DFT results

| Crystal | Case | Method | Remark | Quadrupole coupling C_Q of ⁶⁷Zn [MHz] |
|---|---|---|---|---|
| amorphous phase of InGaZnO4 (270 K/ps quench) | Zn atom (bonded to 3 O and 1 H; to 4 O without the defect; 1.76 Å from the defect) at an O vacancy holding one H (charge -1; as H on metal; the missing O was bonded to 1 In, 1 Ga and 2 Zn; nearest metals Ga at 1.9 Å, Zn at 2.1 Å, In at 2.3 Å, Ga at 2.4 Å and Zn at 2.5 Å) | LAK on r²SCAN geometries | such values missed their lab check; a learned potential made the glass; metals trap two of the electrons, and in HSE06 such forms are almost never as stable as charge +1 | -16.1 |